Calculated properties

| crystal | symmetry | case | theory | computed energy gap [eV] | lab value |
|---|---|---|---|---|---|
| trigonal ordered Mg0.5Cd0.5S0.5Se0.5 (11-20) surface | P3m1 | slab thickness = 6.3 Å | HSE06 | 3.35 | - |
| NbMo | - | (110)-oriented slab, approximately 9 Å thick, with Ti on the outermost Nb sites | HSE06 | 0.00 | - |
| tetragonal Cs2MoOF5 (100) surface | I4mm | slab thickness = 9.7 Å | HSE06 | 3.08 | - |
| cubic Ir3Rh (111) surface | Pm-3m | slab thickness = 17.6 Å | HSE03 | 0.00 | - |
| Pt3Ag7 | Pmm2 | - | r2SCAN | 0.00 | - |
| tetragonal K2TeBr4 | I4/mmm | - | DD-r2SCANH | 3.90 | - |
| tetragonal Ca2CuFeO3Se (100) surface | P4/nmm | slab thickness = 5.7 Å | HSE06 | 0.00 | - |
| Pd3Pt3NiSn | Amm2 | - | LAK | 0.00 | - |
| tetragonal NdRh2B2C (100) surface | I4/mmm | slab thickness = 5.7 Å | vdW-DF2 | 0.00 | - |
| HfGeSe | P4/nmm | (100) surface, 3.7 Å film | HSE06 | 0.00 | - |
| Ir2ZnAl | Fm-3m | (110) surface, 8.5 Å film | HISS+SOC | 0.00 | - |
| SrMgPd | - | (100)-oriented slab, approximately 8 Å thick, with Au on the outermost Pd sites | SCAN+rVV10 | 0.00 | - |
| tetragonal SrNiSi3 (100) surface | I4mm | slab thickness = 8.3 Å | r2SCAN | 0.00 | - |
| orthorhombic ordered Ga0.8Al0.2P0.2Sb0.8 (100) surface | Imm2 | slab thickness = 6.4 Å | PBEsol | 0.00 | - |
| orthorhombic RhAsS (010) surface | Pca21 | slab thickness = 5.8 Å | PBEsol | 0.31 | bulk RhAsS (phase not stated): band gap = 1.2 eV |
| Ta2Co3Al3 | P-4m2 | - | SOGGA | 0.00 | - |
| orthorhombic Mg4La2IrRh (010) surface | Amm2 | slab thickness = 4.1 Å | HSE12s | 0.00 | - |
| Cu3Au-type MnPd3 | - | - | HSE06 | 0.00 | - |
| orthorhombic Y2PdGe (010) surface | Amm2 | slab thickness = 7.7 Å | HSE12 | 0.00 | - |
| orthorhombic Ag7Al3 | Pmm2 | - | LDA | 0.00 | - |
| tetragonal YSc4Pd5 (101) surface | P4/mmm | slab thickness = 13.0 Å | PBEsol | 0.00 | - |
| rhombohedral CsCrTe2 | R-3m | - | HSEsol | 0.80 | - |
| La6RhCo2 | P-31m | (11-20) surface, 7.0 Å film | AM05 | 0.00 | - |
| tetragonal TiNbGe (100) surface | P4/nmm | slab thickness = 10.8 Å | HSE06 | 0.00 | - |